DFT results

Task: estimate the PBEsol ΔSCF on HSE06 geometries result for a Si atom (bonded to 1 O at 1.87 Å and 3 Si at 2.34 to 2.38 Å; 2.5 Å from the defect's centre; 0.8 Å into the Si from the interface) at interstitial H (charge +1; 1.2 Å into the amorphous SiO2 from the interface) in a stack of SiO2 on Si(110) (remark: atoms' shifts narrowly missed their lab check; one small model of the interface; the frozen core made Si's shifts 12% too large in test molecules).
Answer: Si 2p XPS chemical shift from the mean binding energy inside the defect-free silicon 1.43 eV, ΔE_init(Si 2p) relative to the mean binding energy inside the defect-free Si 1.31 eV and Si 2p BE shift due to core-hole screening, relative to the mean line inside the Si in the absence of the defect 0.12 eV

Q: What does HSE06 ΔSCF on r2SCAN geometries give for interstitial O in alpha-quartz silica (charge -2, atom: Si with 5 O at 1.67 to 1.76 Å and 1 Si at 2.58 Å, 1.7 Å from the defect) (remark: such values missed their lab check; the frozen core may make Si's shifts 10 to 20% too large)?
A: The change in silicon 2p binding energy from its perfect-crystal value is -3.08 eV.